Computed values

PBEsol predicts that Ti$_{5}$FeZn$_{4}$ (No. 123) (remark: doubtful) has a c-axis lattice parameter of 16.16 Å.